Computed values

We ran hybrid DFT (HSE06) on a tetragonal Nb2PdSi2(101) slab (P4/mbm) (12.7 Å film) and found that its mean density of states in a window of roughly ±0.2 eV centred on EF is 0.415 states/eV per atom.

We ran DFT (r2SCAN) on trigonal Co3Ru5 (P3m1) and found that its mean density of states in a window of roughly ±0.2 eV centred on EF is 0.937 states/eV per atom, its spin polarization P close to the Fermi level is -8.80 % and its maximum site-projected spin moment is 1.931 μB.

We ran r2SCAN+SOC on a monoclinic Pd4PtTa2(100) slab (C2/m) (8.9 Å film) and found that its mean density of states in a window of roughly ±0.2 eV centred on EF is 0.635 states/eV per atom.

We ran TASK on a hcp Ni(10-11) slab (9.4 Å film) and found that its mean density of states in a window of roughly ±0.2 eV centred on EF is 1.711 states/eV per atom, its spin polarization P close to the Fermi level is -85.25 % and its maximum site-projected spin moment is 0.849 μB.

When a monoclinic MgSe4V2(010) slab (C2/m) (8.5 Å film) is calculated with DFT-PBEsol, the mean density of states in a window of roughly ±0.2 eV centred on EF is 0.572 states/eV per atom.

When a rhombohedral GaRu2Sc4Zn(11-20) slab (R-3m) (9.1 Å film) is calculated with hybrid DFT (HSE06), the mean density of states in a window of roughly ±0.2 eV centred on EF is 0.524 states/eV per atom.

When an orthorhombic RhRu3(100) slab (Imm2) (6.7 Å film) is calculated with HSEsol, the mean density of states in a window of roughly ±0.2 eV centred on EF is 0.707 states/eV per atom.

We ran DFT (r2SCAN) on a tetragonal Al2AuCu3(001) slab (I4_1/amd) (5.7 Å film) (remark: doubtful) and found that its mean density of states in a window of roughly ±0.2 eV centred on EF is 0.262 states/eV per atom.